ZrTaSiGe₃ (Pmm2), m/n superlattice, m = 1, n = 1 by WC → density of states within about 0.4 eV of the Fermi energy 0.541 states/eV per atom
BaSrAg4Pd2 (Amm2), 1 + 1 superlattice by vdW-DF2 → density of states within about 0.4 eV of the Fermi energy 0.362 states/eV per atom
Hf₄PdCu (Cmmm) by GGA-PBEsol → density of states within about 0.4 eV of the Fermi energy 0.633 states/eV per atom
WFeCo4 (F-43m) by HSE → density of states within about 0.4 eV of the Fermi energy 0.425 states/eV per atom, DOS spin polarization near E_F -13.54 %, largest atomic spin magnetic moment 3.268 μB
CV₂ (P-3m1) by DFT-LDA (remark: doubtful: the average over energy may be far from the value at the Fermi level itself, and can even change the other way) → density of states within about 0.4 eV of the Fermi energy 0.658 states/eV per atom
ZrSe (Cmcm) by LAK → density of states within about 0.4 eV of the Fermi energy 0.367 states/eV per atom
Mo2Pd3Au3 (Pmmn), 2 + 2 superlattice by GGA-PBEsol → density of states within about 0.4 eV of the Fermi energy 1.046 states/eV per atom, DOS spin polarization near E_F 5.82 %, largest atomic spin magnetic moment 0.595 μB
Nb5V5Cr2 (Pmmm), 1 + 1 superlattice by AM05 → density of states within about 0.4 eV of the Fermi energy 1.303 states/eV per atom
RuO₂ (P4₂/mnm) by HSE → density of states within about 0.4 eV of the Fermi energy 0.226 states/eV per atom
TaSe₂ (R-3m) by SCAN → density of states within about 0.4 eV of the Fermi energy 0.471 states/eV per atom
HfZr₆In (P-6m2) by HSE → density of states within about 0.4 eV of the Fermi energy 0.602 states/eV per atom
La₂NiPtGe₄ (Amm2), m/n superlattice, m = 1, n = 1 by HSE → density of states within about 0.4 eV of the Fermi energy 0.324 states/eV per atom
ordered HfSnSSe₂.₅Te₀.₅ (P3m1), m/n superlattice, m = 2, n = 2 by HSE06+D3(BJ) → density of states within about 0.4 eV of the Fermi energy 0.081 states/eV per atom
ordered CaHf₀.₅Ti₀.₅Sb₂ (P2₁/m), m/n superlattice, m = 2, n = 2 by vdW-DF → density of states within about 0.4 eV of the Fermi energy 0.385 states/eV per atom
Mn₂FeNi (Cmmm) by r²SCAN-L → density of states within about 0.4 eV of the Fermi energy 1.323 states/eV per atom, DOS spin polarization near E_F 21.14 %, largest atomic spin magnetic moment 1.226 μB
MoV4 (I4/m) by GGA-PBEsol → density of states within about 0.4 eV of the Fermi energy 1.339 states/eV per atom
Ta₄W₂TiAl (P4/mmm), m/n superlattice, m = 2, n = 2 by MS-B86bl → density of states within about 0.4 eV of the Fermi energy 0.927 states/eV per atom
MnCoN₂ (P-4m2), m/n superlattice, m = 1, n = 1 by optB86b-vdW → density of states within about 0.4 eV of the Fermi energy 0.805 states/eV per atom
TiMnCo₄Sn₂ (P4/nmm), m/n superlattice, m = 2, n = 2 by GGA-PBEsol → density of states within about 0.4 eV of the Fermi energy 0.490 states/eV per atom, DOS spin polarization near E_F 28.51 %, largest atomic spin magnetic moment 3.277 μB
RhAl₂ (Fm-3m) by GGA-PBEsol → density of states within about 0.4 eV of the Fermi energy 0.456 states/eV per atom
InSn (P4/mmm), 3 + 3 superlattice by HSE → density of states within about 0.4 eV of the Fermi energy 0.405 states/eV per atom
B2 HfRu (Pm-3m) by r²SCAN → density of states within about 0.4 eV of the Fermi energy 0.213 states/eV per atom
ordered PtTe₀.₅Se₀.₅S (P3m1), m/n superlattice, m = 1, n = 1 by DFT-LDA → density of states within about 0.4 eV of the Fermi energy 0.281 states/eV per atom
Ru2BC (P-6m2), 1 + 1 superlattice by r²SCAN → density of states within about 0.4 eV of the Fermi energy 0.332 states/eV per atom